Calculations on Al4GaN5 (100) (I-4) (13.9 Å thick film) with HSE06 yield a calculated band gap E_g of 1.98 eV.

With HSE06, we obtain for AuSrSbTe3 (010) (P21/m) (8.8 Å thick film) an E_vac − E_CBM of 3.57 eV.

Calculations on a sheet of SnWS4 (Cm) (thickness of 2 layers) with r2SCAN+rVV10 yield a work function of 6.06 eV.

With EAM (force field), we obtain for Fe2PtAu (P4/mmm) a V/N of 13.5 Å³ per atom.

Calculations on an As_{S} center (site 4 of 4) in MoW3S4Se2Te2 (P3m1) (1 out of 16) with r2SCAN+D3(BJ) (remark: doubtful) yield a total spin magnetic moment of the cell of 0.202 μB and a maximum atom-resolved spin moment of 0.025 μB.

With LDA, we obtain for Ga2PdIrSr (100) (P4/nmm) (8.7 Å thick film) a work function of 3.67 eV.

Calculations on Al2MoTi3 (10-10) (P-3m1) (15.4 Å thick film) with MS0 (remark: doubtful: it includes the strain energy of another functional's geometry) yield a surface energy σ of 2.40 J m⁻².

With r2SCAN, we obtain for In2NbTa2Se6 (R32) a N(E) within ~0.4 eV of E_F of 0.322 states/eV per atom.